{"compound": "TiO₂ (010) surface", "space_group": "#62", "system": "t_film = 9.4 Å", "method": "HSE", "computed smallest direct gap [eV]": 4.628, "measured": "bulk TiO2 (anatase, I41/amd): smallest direct gap 3.5 eV"}
{"compound": "rock-salt ErP", "method": "GGA-PBEsol", "remark": "not the ground state", "density of states within about 0.2 eV of the Fermi level [states/eV per atom]": 3.733, "mean Fermi velocity [10⁵ m/s]": 0.658, "spin polarisation near the Fermi level [%]": -91.57, "largest spin moment on one atom [μB]": 2.673, "measured": "ordered moment 5.7 μB (for Er)"}